Computed values

formula & symmetry & case & method & remark & result \\
\hline
CaCo7O12 & Im-3 & - & PET-OMat-S (machine-learned potential) & not the ground state & minimum optical phonon frequency ω_min at the Γ point (imaginary modes negative) 120.1 1/cm \\
MgTi4SiC2 & No. 187 & - & PET-OMAD-S (machine-learned potential) & without LO-TO splitting & highest Γ-point phonon frequency 661 1/cm \\
ScPd5Al4 & P4/mmm & - & PBEsol & - & minimum optical phonon frequency ω_min at the Γ point (imaginary modes negative) 59.74 1/cm \\
orthorhombic zinc tin nitride & No. 33 & - & HSEsol & - & theoretical band gap 1.35 eV \\
HfZr2Ru4Ge4 & Immm & - & r2SCAN & - & heat of formation -0.61 eV per atom \\
V-Mn-Fe-In compound VMnFeIn & No. 216 & - & WC & doubtful & average DOS within approximately ±0.2 eV of the Fermi level 0.719 states/eV per atom; Fermi-surface average of v_F 1.782 10⁵ m/s; spin polarization around the Fermi energy -82.96 %; maximum atom-resolved spin moment 1.057 Bohr magnetons \\
scandium aluminum nitride ScAl3N4 & No. 160 & - & mBJ & - & conduction-band effective mass 1.80 mₑ \\
Ni-Pt-Pd-Al compound Ni3PtPd3Al & No. 15 & - & HSE06 & - & theoretical band gap 0.00 eV \\
magnesium mercury sulfide MgHgS2 & No. 156 & - & r2SCAN & - & hole conductivity effective mass (directional harmonic mean) 0.389 mₑ \\
Ba-Co-Au-Zn compound Ba4Co2AuZn & No. 187 & lattice fixed to that of Ba4Rh2AuZn & r2SCAN & - & average DOS within approximately ±0.2 eV of the Fermi level 1.227 states/eV per atom; spin polarization around the Fermi energy -46.28 %; maximum atom-resolved spin moment 1.950 Bohr magnetons \\
hafnium molybdenum nitride HfMoN2 & No. 187 & - & r2SCAN & - & atomic volume 11.0 A^3/atom \\
scandium lead tantalum oxide ScPb2TaO6 & No. 87 & under 6 GPa & PET-OMAD-S (machine-learned potential) & - & atomic volume 12.7 A^3/atom \\